DFT results

Q: What does PBEsol on r2SCAN+rVV10 geometries give for a freestanding ZrO₂ membrane with (-111) faces and 5 cation layers, derived from the monoclinic P21/c polymorph (after adsorption of 4 H₂O per 44 Å² on each of the two surfaces) (remark: not checked against measurements; some molecules are loosely bound and turn easily; sensitive to the arrangement of H)?
A: The absolute vacuum-level difference between the two surfaces is 0.00 eV.

Q: What does DFT (r2SCAN) give for hydrogen interstitial (H_i) in amorphous In-Zn oxide with In:Zn = 5:1 (charge state +1, H forms a hydroxyl on an O with three In neighbours (2.26, 2.30, 2.33 Å), nearest other O 1.57 Å from H) (remark: a learned potential made the glass; this method's wavenumbers just missed their lab check)?
A: The harmonic O-H stretching frequency is 2889 cm^-1, the bond length d(O-H) is 1.007 Å and the Bader charge of the hydrogen atom is 0.63 e.

Q: What does r2SCAN on HSE06 geometries give for an Ag_Si-Hᵢ pair in diamond cubic silicon in Fd-3m (charge +1, spin 1/2, about C1 symmetry, nucleus: Si with 3 Si at 2.31 to 2.38 Å and 1 Ag at 2.40 Å, 4.16 Å from the atom with the most spin) (remark: the isotropic part lacks core polarization)?
A: The isotropic hyperfine constant a(²⁹Si) is -24.2 MHz and the ²⁹Si dipolar hyperfine coupling T (A∥ = a_iso + 2T) is -11.3 MHz.

Task: estimate the transition-state theory on optB88-vdW//r2SCAN+rVV10 result for the reaction O-H* + Ti(NMe2)4 → O-Ti(NMe2)3* + HNMe2 (Ti(NMe2)4 = tetrakis(dimethylamido)titanium) on methylated amorphous SiO₂ as a model for SiOCH, with 2.8 Si–CH₃ nm⁻² and 1.4 OH nm⁻² (A = 1.45 nm², P = 10 Pa) (remark: r2SCAN+rVV10 missed its lab check on sticking probabilities; an upper limit; no saddle was found; one patch of a glass that a learned potential made; the slab may have a lower form).
Answer: log10(net TOF / s⁻¹) at 150 °C, without competing reactions 4.2, log10(net TOF / s⁻¹) at 250 °C, without competing reactions 4.2, log10(net TOF / s⁻¹) at 350 °C, without competing reactions 4.1 and log10(net TOF / s⁻¹) at 450 °C, without competing reactions 4.1

Q: What does HSE06-D3(BJ)//r2SCAN+rVV10 with a ωB97M-V cluster correction give for the reaction Cl* + H* → HCl(g) (recombinative desorption) at the two atoms of one dimer (Ge-Cl and Ge-H) on otherwise H-covered Ge(001)-2×1 with its in-plane lattice constant strained by +1.5% (periodic surface cell, 2.64 nm²) (remark: r2SCAN+rVV10 missed its lab check on barriers; no saddle was found)?
A: The ΔE‡ is 2.16 eV.

Q: What does DFT-PBEsol give for the F interstitial in the (113) twin boundary of TiSi₂ with the C54 structure (one solute per 0.72 nm² of boundary, lattice parameters ordered a < b < c) (remark: not checked against measurements; the fracture surfaces are metastable)?
A: The Rice-Wang ΔW_sep per solute, most favorable free-surface site on either side of the fracture (< 0 embrittling) is -3.27 eV.

Q: What does PBEsol on r2SCAN+rVV10 geometries give for a polar o-phase (Pca21) Hf₀.₅Zr₀.₅O₂ (011) film with 4 layers of metal ions and vacuum on both sides (P along c, Hf and Zr ordered on alternate planes, F⁻ adsorption on the positive side and F-for-O substitution on the negative side, 1 of each per 37 Å²) (remark: not checked against measurements)?
A: The γ_surf (mean of both faces, relative to the crystal and free HF and H2O at 0 K) is 0.8 J/m², the E − E_ref (ref.: bulk monoclinic P21/c with isolated HF and H₂O at 0 K) is 526.7 meV per cation, the E_rel of the parent crystal (reference: bulk monoclinic P21/c) is 55.2 meV per cation, the total-energy change from the pristine slab per charge pair introduced at the surfaces, with HF as reactant and H₂O as product (negative = exothermic) is -4.041 eV and the vacuum-level shift on going from the negatively to the positively polarised face is 1.75 eV.

Task: estimate the B2GP-PLYP-D3(BJ)//ωB97X-D3(BJ) result for the reaction InH₂(NH₃)(g) + e⁻ → InH₂⁺(g) + NH₃(g) + 2e⁻ (remark: not checked against measurements).
Answer: 0 K thermochemical threshold energy 7.23 eV

Task: estimate the hybrid DFT (HSE06) result for a Crᵢ center in 4H-silicon carbide (remark: a lower state may be missing; this method missed its lab check on levels).
Answer: FWHM at 300 K of the luminescence from electron capture by a centre of charge +2 0.44 eV

Task: estimate the rev-vdW-DF2 result for the surface dissociation step CH₃C(C)CH₂* + * → CH₃C(C)CH* + H* on Al/Ni-terminated NiAl(110).
Answer: breaking C-H bond distance at the TS 1.79 Å, imaginary frequency of the transition state (magnitude, rigid slab) 732 cm^-1, net QTAIM charge on the adsorbate in the transition state -2.05 e and ΔE_ZPE‡ for the forward reaction -0.15 eV

Task: estimate the HSE06 on r2SCAN geometries result for an O atom (neighbours Ga at 1.82 Å (which has 4 O), Ga at 1.88 Å (4 O), In at 2.15 Å (4 O); 2.83 Å from the defect) at an O vacancy (charge +1; the missing O was bonded to 1 In and 3 Ga; nearest metals Ga at 2.1 Å, In at 2.1 Å, Ga at 2.2 Å, Ga at 2.4 Å and Ga at 3.2 Å) in a-InGaO (In:Ga = 1:2) (remark: a learned potential made the glass; it may ionize in a larger cell; this form is never the stable one in HSE06).
Answer: spin-up minus spin-down s-electron count in the atomic PAW sphere 0.012 electrons and p-projected spin density integrated over the atomic PAW sphere 0.048 electrons

Task: estimate the r2SCAN + SOC + a Boltzmann size-effect model result for half-Heusler MgAuSn (no grain boundaries, completely diffuse surface scattering, orientation average) (remark: not checked against measurements; its bulk resistivity comes from a calculation that missed its lab check).
Answer: thin-film resistivity at 295 K and 5 nm thickness 20.2 uOhm cm, thin-film resistivity at 295 K and 10 nm thickness 14.6 uOhm cm, thin-film resistivity at 295 K and 20 nm thickness 11.5 uOhm cm and thin-film resistivity at 295 K and 50 nm thickness 9.60 uOhm cm